First-principles data

zincblende GeSi, Zr dopant on a Ge site (Zr_Ge)
functional: HSE06 hybrid DFT
only stable charge: 0.00 e

a 4-atom Ru cluster on bare α-Al2O3(0001), unreacted with the surface
functional: HSE06+D3(BJ)//r2SCAN+rVV10
remark: the same calculation in r2SCAN+rVV10 missed its lab check; the program warned about an electronic state; the flat form isn't level
energy of the heaped or upright form less the flat-lying form: 0.96 eV

atomic H adsorbed on Si-terminated tetragonal WSi2(112)
functional: rev-vdW-DF2
remark: this method missed its lab check
formation energy (against H2(g)): -0.57 eV

bare Au(111) surface, ordered monolayer of the thiol C12H26S (R-SH → RS* + ½ H2, R = dodecyl), Γ = 4.58 molecules nm⁻², 1/cell
functional: rev-vdW-DF2
remark: not checked against measurements; without the metal adatoms that real thiolates bind; without the herringbone reconstruction
reaction energy per molecule (from the uncoated surface and the gas, negative if favourable): -1.51 eV
reaction energy per area (from the uncoated surface and the gas, negative if favourable): -6.9 eV/nm²

HfF4(100) carrying one additional HfF4 formula unit, reaction Hf* + 4 F* + pyridine(g) → HfF4(py)(g) (py = pyridine) at the added Hf atom (originally bonded to 6 F), 1.52 nm² surface cell
functional: RPBE//r2SCAN+rVV10
remark: not checked against measurements
overall reaction energy per atom removed: -0.82 eV

a-InGaZnO4 model prepared by cooling at 3 K/ps, Ga atom (bonded to 5 O; to 6 O without the defect; 2.06 Å from the defect) at an O vacancy (charge 0; the missing O was bonded to 2 In, 1 Ga and 1 Zn; nearest metals Zn at 1.5 Å, In at 1.9 Å, Ga at 2.1 Å, In at 3.0 Å and Ga at 3.6 Å)
functional: LAK on r2SCAN geometries
remark: such values missed their lab check; a learned potential made the glass; includes a lasting rearrangement of the glass; the sign means little, as η is near 1
quadrupole coupling C_Q of ⁷¹Ga: -17.0 MHz

amorphous Ga-Zn oxide (Ga:Zn = 5:1), Ga atom (neighbours O at 1.84, 1.86 and 1.97 Å; nearest metal Zn at 3.02 Å; 1.81 Å from the defect) with the most spin in its sphere at an O vacancy (charge +1; the missing O was bonded to 2 Ga and 1 Zn; nearest metals Ga at 1.8 Å, Zn at 2.0 Å, Ga at 2.7 Å, Ga at 3.2 Å and Ga at 3.7 Å)
functional: r2SCAN meta-GGA
remark: not checked against measurements; a learned potential made the glass; this method's Ga and In couplings were 30 to 70% too small in two measured radicals; the isotropic part lacks core polarization; this form is never the stable one in HSE06
isotropic ⁶⁹Ga hyperfine coupling: 2603 MHz
principal ⁶⁹Ga hyperfine value (smallest in size): 2535 MHz
principal ⁶⁹Ga hyperfine value (middle in size): 2538 MHz
principal ⁶⁹Ga hyperfine value (largest in size): 2737 MHz

hydroxylated monoclinic HfO2(-111) surface (2.3 terminal OH/nm², 2.3 bridging OH/nm²), C atom (in C5H9O2; bonded to 3 H and C; one of 3 alike) of reacted tBuCOOH (split into C5H9O2 (on Hf) and H (on O)), coverage = 0.76/nm2
functional: PBEsol ΔSCF on r2SCAN+rVV10 geometries
remark: its lab check passed, but had no case like this; other products may be lower
core-level C 1s binding energy (from the vacuum level of the adsorbate-free surface, calibrated to one measured line): 289.97 eV

the aqueous equilibrium [Co(H2O)6]²⁺ + C10H12N2O8⁴⁻ ⇌ [Co(C10H12N2O8)(H2O)]²⁻ + 5 H2O, ligand, in any protonation state: ethylenediaminetetraacetate
functional: LC-ωPBE-D3(BJ)/SMD//B3LYP-D4 with no outer waters
remark: the same calculation in ωB97M-V/SMD missed its lab check; the method's mean absolute error on like measurements is 8.8 log units
log10 of the binding constant at 25 °C: 46.4

SrTiO3 (perovskite, 8 f.u. cell, 1 Cd in place of Sr), stress-free, space group C2, pseudocubic axes a ≤ b ≤ c, single domain at 0 K and fixed strain
functional: r2SCAN+rVV10 with PBEsol's Born charges and ε∞
remark: this method missed its lab check; a very soft mode makes the permittivity uncertain along one axis; functionals disagree on whether it's polar; the cell is polar, so this may be a frozen ferroelectric's response; omits the quantum motion that keeps real SrTiO3 non-polar
mean static permittivity: 387
static permittivity along a: 268
static permittivity along b: 268
static permittivity along c: 630

gas-phase reaction GeH3(NEt2) → GeH3 + NEt2
functional: PBE0-D3(BJ)
Ge-N distance to the leaving ligand in the reactant: 1.840 Å
total Wiberg-Mayer bond order to the leaving ligand: 0.88
relaxed force constant of the bond that breaks: 317 N/m
Bader charge on the leaving ligand in the reactant: -0.52 e
electronic dissociation energy to unrelaxed fragments: 302 kJ/mol

aqueous Si(OH)3-OSiH3 + OH⁻ reaction (Si–O cleavage, SiO2 cluster model), 2 additional explicit water molecules, 1 M etchant, associative mechanism
functional: LC-ωPBE-D3(BJ)/SMD//B3LYP-D4
remark: this method missed its lab check
Gibbs energy barrier at 25 °C (largest rise from the reactants or any minimum reached first): 53.6 kJ/mol
log10 of the Eyring rate per bond in s⁻¹ (25 °C, 1 mol/L of etchant): 3.4

fcc Ir(111) with one adsorbed Cl atom per cell, 102 Å² surface cell
functional: r2SCAN + Boltzmann transport
remark: this method missed its lab check
diffuseness 1 - p of electron scattering (share of drift momentum lost, 0 if specular): 0.676
added resistivity times thickness per surface of a thick film: 3.96 μΩ cm nm
diffuse-scattering cross-section per defect: 17.4 Å²
rise in resistivity times thickness over the clean surface's, scaled to one defect per nm²: 1.02 μΩ cm nm

gas-phase reaction Ti(iBu)Cl3 → TiCl3 + iBu
functional: ωB97M(2)//PBE0-D3(BJ)
bond dissociation enthalpy at 298 K: 218.6 kJ/mol

Al(CH3)3Cl(ads) → Al(CH3)3(ads) + Cl(ads) on Al-terminated γ-TiAl(110)
functional: optB88-vdW//rev-vdW-DF2
remark: this method puts whole depositions too far uphill
reaction energy (each species adsorbed separately): -0.10 eV

3R-molybdenum disulfide [No. 160], interstitial Cl (Cl_i)
functional: HSE06 hybrid DFT
remark: a lower state may be missing; this method missed its lab check
highest stable charge: 1 e
lowest stable charge: -1 e

H interstitial in amorphous In2O3
functional: HSE06 (relaxed in HSE06)
remark: a learned potential made the glass; not checked against measurements; leaves out levels buried in the valence band; some of its traps are shallow in r2SCAN, and may ionise in a larger cell
standard deviation over sites of the filled Kohn-Sham defect level (charge -1, as a hydroxyl beside two trapped electrons): 0.24 eV

orthorhombic Hf0.5Zr0.5O2(100) film on an amorphous SiO2 substrate, Zr atom (bonded to 7 O at 2.03 to 2.26 Å; 6.3 Å into the orthorhombic Hf0.5Zr0.5O2 from the interface) in a stack
functional: HSE06 hybrid DFT
remark: one small model of the interface; the alloy is an ordered stand-in
intrinsic-atomic-orbital (IAO) charge of Zr (ground state): 1.62 e

reaction GeOBr2(g) + e⁻ → GeOBr⁺(g, rearranged) + Br⁻(g) + e⁻
functional: PBE0-D3(BJ)//ωB97X-D3(BJ)
remark: not checked against measurements
thermochemical threshold energy at 0 K: 8.40 eV

polar orthorhombic (Pca21) Hf0.5Zr0.5O2 with S on 3.12% of the anion sites, fully relaxed, single Hf16Zr16O62S2 SQS
functional: DFT-LDA
remark: not checked against measurements
mean optical permittivity: 5.59

rhombohedral aluminum fluoride, interstitial Na (Na_i)
functional: r2SCAN with HSE06 band edges
remark: a lower state may be missing; a further charge may be stable
highest stable charge: 1 e
lowest stable charge: 0.00 e

amorphous SiO2 with 4.1 OH groups per square nanometer, reaction O-H* + O-GaMe2* → (O)2GaMe* + CH4 (later ligand exchange; following O-H* + GaMe3 → O-GaMe2* + CH4; the grafted Ga is bonded to one O and one OH of the surface), 1.45 nm² surface cell
functional: transition-state theory on r2SCAN+rVV10
remark: this method missed its lab check on barriers; one patch of a glass that a learned potential made
log10 of the rate constant of crossing the barrier in s⁻¹ (100 °C): -2.5
log10 of the rate constant of crossing the barrier in s⁻¹ (200 °C): 0.8
log10 of the rate constant of crossing the barrier in s⁻¹ (300 °C): 2.9
log10 of the rate constant of crossing the barrier in s⁻¹ (400 °C): 4.4

a free-standing (111) film of 5 cation layers cut from non-polar orthorhombic (Pbcn) ZrO2, indexed on a 5.0 × 5.6 × 5.2 Å cell, with 2 × (O replaced by 2 F) on each face per 48 Å² cell
functional: r2SCAN+rVV10
remark: the same calculation in HSE06 missed its lab check; the Pbcn crystal isn't quite a minimum; the k-mesh can miss a band edge
ionisation energy (from the bulk band edge, mean of both faces): 8.98 eV

AsF3⁺ formation from gaseous AsOF3⁺ by neutral loss of O
functional: ωB97M-V//ωB97X-D3(BJ)
remark: not checked against measurements
dissociation energy at 0 K: 2.84 eV